Task: estimate the DFT-r2SCAN result for a neutral Al-on-Hf antisite in HfAl3 (space group C2/m) (32-atom cell, Hf-rich).
Answer: defect formation enthalpy ΔHf 3.04 eV

Task: estimate the r²SCAN+D3(BJ) result for the point defect V(N)⁰ (next to 4 Sc and 2 Y) in monoclinic Sc₄YN₅ (space group C2/m) (periodic cell with 50 atoms) (remark: doubtful).
Answer: total spin moment per cell 0.000 μ_B and highest spin moment of any atom 0.000 μ_B

Q: What does rVV10 give for the point defect Cd(Mg)⁰ in trigonal MgCd₃Zn₂O₆ (space group P3m1) (vs. pure elements, 48 atoms/cell) (remark: doubtful: it includes the strain energy of another functional's geometry)?
A: The defect formation enthalpy ΔHf is 3.59 eV.

Task: estimate the DFT-PBEsol result for a film with its surfaces parallel to the (001) planes of tantalum metal (Ta) (thickness: approx. 13 Å).
Answer: a-axis lattice constant 3.282 Å, average nearest-neighbour interatomic distance 2.781 Å and geometric thickness (center to center of the outermost atoms) 11.15 Å

Task: estimate the DFT-PBEsol result for the (100) surface of orthorhombic ruthenium diboride (4.3-Å-thick slab) (remark: doubtful).
Answer: work function φ 5.01 eV

Q: What does WC give for the (101̄0) surface of trigonal Pd₅Ni (space group P3̄m1) (9.6-Å-thick slab) (remark: doubtful: it includes the strain energy of another functional's geometry)?
A: The surface energy γ is 1.95 J/m^2.

Q: What does DFT (LDA) give for tetragonal HfV₂H₄ (space group I4₁/a) (remark: doubtful: it includes the strain energy of another functional's geometry)?
A: The formation energy is -0.47 eV per atom.

Q: What does DFT-PBE give for the (110) surface of Hf3TiCN3 (space group P4mm) (6.8 Å film) (remark: doubtful)?
A: The near-Fermi-level density of states (DOS, window half-width ≈ 0.2 eV) is 0.222 states/eV per atom.

Task: estimate the HSE06@PBE result for CsGaS₂-mC16.
Answer: theoretical Eg^dir 4.265 eV

Q: What does DFT-PBE give for the (100) surface of LaYV2O8 (space group I-4m2) (3.6 Å film) (remark: doubtful: it includes the strain energy of another functional's geometry)?
A: The surface energy γ is 0.51 J/m^2.

Q: What does DFT-r2SCAN give for the point defect Ti(Bi) (site 2 of 2) in rhombohedral Bi₂FeAlO₆ (space group R3) (1/8 substitution) (remark: not the ground state)?
A: The a-axis lattice constant is 5.445 Å, the c lattice constant is 13.53 Å, the average nearest-neighbor distance at the 6-coordinate dopant site is 2.045 Å and the volumetric strain based on volume per atom is -2.118 %.

Task: estimate the PBE+D3(BJ) result for the point defect Si(As) (site 2 of 2) in trigonal Ga₃NAs₂ (space group P3m1) (1/8 substitution).
Answer: near-Fermi-level density of states (DOS, window half-width ≈ 0.4 eV) 0.136 states/eV per atom

Q: What does DFT-HSE06 give for tetragonal ordered Hf₀.₅Zr₀.₅GeO₄ (space group I4̄)?
A: The theoretical largest gap near EF is 5.708 eV and the theoretical HOMO-LUMO energy gap ΔEHL is 5.708 eV.

Q: What does DFT-PBE give for CoPdNi (space group P3m1)?
A: The bulk modulus B is 184 GPa.

Q: What does PET-OMat-S (machine-learned potential) give for the point defect V(N)⁰ (site 2 of 4) in trigonal ordered W₀.₅Mo₀.₅N (space group P3m1) (vs. pure elements, 32 atoms/cell)?
A: The defect formation enthalpy ΔHf is 1.11 eV.

Q: What does DFT (LDA) give for the (0001) surface of hexagonal yttrium(III) oxide (space group P3̄m1) (17.7-Å-thick slab)?
A: The E_vac − E_CBM is 2.38 eV.
In experiments on Y2O3 (Ia-3), the electron affinity is 1.84 eV.